{"compound": "Ba2BiAt", "space_group": "R-3m", "method": "r2SCAN+rVV10", "Vzz at the Ba nucleus [×10²¹ V/m²]": 3.71, "asymmetry parameter of the electric field gradient at Ba": 0.00, "size of the Ba NMR quadrupolar coupling CQ [MHz]": 21.2, "Ba NQR frequency ν_NQR (highest line) [MHz]": 10.6, "Vzz at the Bi nucleus [×10²¹ V/m²]": 11.0, "asymmetry parameter of the electric field gradient at Bi": 0.00}
{"compound": "SrIrGaAl3", "space_group": "Pmma, orthorhombic", "method": "DFT-r2SCAN", "interband ε2 at 3 eV": 17, "interband ε2 at 5 eV": 7.2}
{"compound": "FeSb2Se4", "space_group": "C2/m, monoclinic", "method": "r2SCAN+rVV10", "hole eff. mass (13° from bc-plane normal) [m_0]": 3.1, "mh* along b [m_0]": 4.2, "m* of holes at 13° from the c-axis [m_0]": 4.3}
{"compound": "Y4Mg3Co2", "space_group": "P2/m, monoclinic", "method": "DFT-r2SCAN", "single-crystal elastic constant C44 [GPa]": 36.4, "single-crystal elastic constant C55 [GPa]": 38.1, "single-crystal elastic constant C66 [GPa]": 28.1, "single-crystal elastic constant C15 [GPa]": 4.9, "single-crystal elastic constant C25 [GPa]": 2.4, "single-crystal elastic constant C35 [GPa]": -0.6}
{"compound": "NbPdPt6", "space_group": "Fmmm", "method": "DFT-r2SCAN", "⟨ε2^inter⟩ (800–2500 nm)": 79}
{"compound": "Ca4Cu3Ag", "space_group": "Pmm2", "method": "DFT-r2SCAN", "ωp [eV]": 4.70, "rms electron group velocity at EF [×10⁵ m/s]": 6.19, "ρ·λ [×10⁻¹⁶ Ω m²]": 15.0, "smallest intraband plasma frequency [eV]": 3.71, "largest principal value of ωp [eV]": 5.74, "ρ0λ along the best axis [×10⁻¹⁶ Ω m²]": 10.4}
{"compound": "AgV2O6", "space_group": "P-1, triclinic", "method": "r2SCAN shifted to the HSE06 gap", "principal refractive index at 589 nm (axis inclined 16° to c)": 1.26, "real part of the refractive index at 589 nm with the electric field 37° off the b axis": 1.36, "refractive index n for 589 nm light polarised nearly normal to the b–c plane": 2.41}
{"compound": "La8CoIn2", "space_group": "C2/m", "method": "DFT-r2SCAN", "net spin moment [Bohr magnetons per atom]": 0.00}
{"compound": "BaCaBi", "space_group": "P4/nmm, tetragonal", "method": "r2SCAN+rVV10", "V/N [A^3/atom]": 38.7}
{"compound": "LiGaVO4", "space_group": "C2/m, monoclinic", "method": "r2SCAN+U", "effective electron mass at 5° to the a* axis [m_0]": 1.9, "b-axis electron effective mass [m_0]": 3.5, "electron effective mass in a direction tilted 5 degrees from the c axis [m_0]": 8.3}
{"compound": "Sr2PtAg", "space_group": "P21/m, monoclinic", "method": "DFT-r2SCAN", "color coordinate L*": 74, "color coordinate a*": 4, "CIELAB b*": 9, "C*": 10}
{"compound": "Ir4CuAl5", "space_group": "P4/mmm", "method": "DFT-r2SCAN", "average volume of iridium atoms by Bader partitioning [Å³]": 23.2, "average volume of copper atoms by Bader partitioning [Å³]": 16.9, "average volume of aluminum atoms by Bader partitioning [Å³]": 4.7}
{"compound": "YRuIrP2", "space_group": "I-4m2, tetragonal", "method": "DFT-r2SCAN", "bulk resistivity times mean free path along the axis where the product is largest [×10⁻¹⁶ Ω m²]": 19.1}
{"compound": "Ni5Ga3", "space_group": "Pbam, orthorhombic", "method": "DFT-r2SCAN", "absorption cross section per particle volume (C_abs/V) for a small sphere immersed in water, 400 to 700 nm [μm²/μm³]": 23, "absorption cross section per particle volume (C_abs/V) for a small sphere immersed in water, 700 to 1350 nm [μm²/μm³]": 4.0}
{"compound": "Zr5Ti", "space_group": "Amm2, orthorhombic", "method": "DFT-r2SCAN", "4d orbital population per Zr atom (occupied states)": 3.1, "zirconium 4d band centre (filled states only, Fermi level at zero) [eV]": -1.59, "3d orbital population per Ti atom (occupied states)": 2.8, "titanium 3d band centre (filled states only, Fermi level at zero) [eV]": -1.25}
{"compound": "RhB", "space_group": "Pnma, orthorhombic", "method": "DFT-r2SCAN", "calculated band gap [eV]": 0.00}
{"compound": "PuTi2O6", "space_group": "C2/m, monoclinic", "method": "DFT-HSE06", "calculated band gap [eV]": 3.04}
{"compound": "TiTa2Rh9", "space_group": "P4/mmm, tetragonal", "method": "DFT-r2SCAN", "V/N [A^3/atom]": 14.3}
{"compound": "Ba2IrGaN", "space_group": "P4/mmm, tetragonal", "method": "r2SCAN+rVV10", "unscreened Drude ħω_p [eV]": 3.39, "energy of the lowest plasmon mode [eV]": 10.65, "plasmonic FOM (−Re ε/Im ε) at 633 nm": 1.2, "fraction of incident sunlight absorbed by an opaque specimen [%]": 39, "luminous transmittance of a 10 nm thick film [%]": 54, "⟨ε2^inter⟩ (800–2500 nm)": 39}
{"compound": "Sr2Mg6Si3", "space_group": "P-62m", "method": "DFT-r2SCAN", "bulk resistivity times mean free path along the axis where the product is largest [×10⁻¹⁶ Ω m²]": 66.6}
{"compound": "C10H16N6O4S", "space_group": "P-1, triclinic", "method": "r2SCAN+rVV10", "Vzz at the S nucleus [×10²¹ V/m²]": -1.81, "asymmetry parameter of the electric field gradient at S": 0.19, "size of the S NMR quadrupolar coupling CQ [MHz]": 3.04, "S NQR frequency ν_NQR (highest line) [MHz]": 1.53}
{"compound": "ScSnTe3", "space_group": "P21/m", "method": "r2SCAN+rVV10", "reflectivity at 450 nm [%]": 39, "reflectivity at 550 nm [%]": 37, "reflectivity at 633 nm [%]": 36, "reflectivity at 650 nm [%]": 36}
{"compound": "Zr6ZnO", "space_group": "P-1, triclinic", "method": "DFT-r2SCAN", "⟨ε2^inter⟩ (800–2500 nm)": 40}
{"compound": "RbCu4Cl7", "space_group": "Pmn21, orthorhombic", "method": "r2SCAN+U+rVV10", "4p orbital population per Rb atom (occupied states)": 6.0, "rubidium 4p band centre (filled states only, Fermi level at zero) [eV]": -9.90, "3d orbital population per Cu atom (occupied states)": 9.6, "copper 3d band centre (filled states only, Fermi level at zero) [eV]": -2.70, "3p orbital population per Cl atom (occupied states)": 5.6, "chlorine 3p band centre (filled states only, Fermi level at zero) [eV]": -3.17}
{"compound": "C7H7ClCuNO2", "space_group": "P21/c, monoclinic", "method": "r2SCAN+rVV10", "calculated Eg^dir [eV]": 1.30}
{"compound": "MgNiAl9", "space_group": "P63/mmc", "method": "DFT-r2SCAN", "minimum nickel–aluminum bond distance d_min [angstrom]": 2.42, "minimum magnesium–aluminum bond distance d_min [angstrom]": 3.18}
{"compound": "Ta2C", "space_group": "P-31m, trigonal", "method": "DFT-r2SCAN", "average Bader charge of Ta [e]": 1.05, "average Bader charge of C [e]": -2.11}
{"compound": "La2PtTe", "space_group": "R-3m", "method": "r2SCAN+rVV10", "bulk resistivity times mean free path along the axis where the product is largest [×10⁻¹⁶ Ω m²]": 66.9}
{"compound": "Nb2Pd9Pt", "space_group": "P4/mmm, tetragonal", "method": "DFT-r2SCAN", "minimum niobium–palladium bond distance d_min [angstrom]": 2.66, "Pd–Pd nearest-neighbor distance [angstrom]": 2.75, "minimum palladium–platinum bond distance d_min [angstrom]": 2.78}
{"compound": "Cs4InBr6", "space_group": "P4/mnc, tetragonal", "method": "r2SCAN+rVV10", "occupied Br 4p band centre relative to the VBM [eV]": -3.03}
{"compound": "La2ZnCoO6", "space_group": "R-3, rhombohedral", "method": "r2SCAN+U", "size of the Zn NMR quadrupolar coupling CQ [MHz]": 2.19, "Zn NQR frequency ν_NQR (highest line) [MHz]": 0.658, "Vzz at the Co nucleus [×10²¹ V/m²]": 14.2, "asymmetry parameter of the electric field gradient at Co": 0.00, "size of the Co NMR quadrupolar coupling CQ [MHz]": 144, "Co NQR frequency ν_NQR (highest line) [MHz]": 30.9}
{"compound": "Sr2Pd6P3", "space_group": "P-62m, hexagonal", "method": "DFT-r2SCAN", "single-crystal elastic constant C11 [GPa]": 170, "single-crystal elastic constant C12 [GPa]": 82.4, "single-crystal elastic constant C13 [GPa]": 79.2, "single-crystal elastic constant C33 [GPa]": 175, "single-crystal elastic constant C44 [GPa]": 48.4}